Simulation summary

formula, symmetry, system, method, remark, result
monoclinic HfO2, -, "tungsten–scandium defect pair (W_Hf–Sc_Hf), in its lowest form at each charge", HSE, the supercell may bias an open shell's anisotropy; not checked against measurements, "CTL (0/-1) referenced to the valence band edge, cell volume changed hydrostatically by -1.5% 3.773 eV; CTL (0/-1) referenced to the valence band edge, cell volume changed hydrostatically by +1.5% 3.680 eV; defect level E(0/-1) − E_v, (001) biaxial strain of -2% 3.920 eV; defect level E(0/-1) − E_v, (001) biaxial strain of +2% 3.575 eV; thermodynamic transition level ε(0/-1) relative to the valence band maximum, uniaxial stress along [100] giving -1% strain 3.778 eV; thermodynamic transition level ε(0/-1) relative to the valence band maximum, uniaxial stress along [100] giving +1% strain 3.658 eV"
α-Al2O3, "R-3c, #167", "rhodium interstitial, in its lowest form at each charge", HSE, the supercell may bias an open shell's anisotropy; not checked against measurements, "CTL (+2/+1) referenced to the valence band edge, cell volume changed hydrostatically by -1.5% 3.948 eV; CTL (+2/+1) referenced to the valence band edge, cell volume changed hydrostatically by +1.5% 3.938 eV; defect level E(+2/+1) − E_v, (001) biaxial strain of -2% 3.949 eV; defect level E(+2/+1) − E_v, (001) biaxial strain of +2% 3.694 eV; (+2/+1) charge transition level above the VBM at -1% strain under uniaxial stress along [100], most favorable defect orientation 3.959 eV; (+2/+1) charge transition level above the VBM at +1% strain under uniaxial stress along [100], most favorable defect orientation 3.926 eV"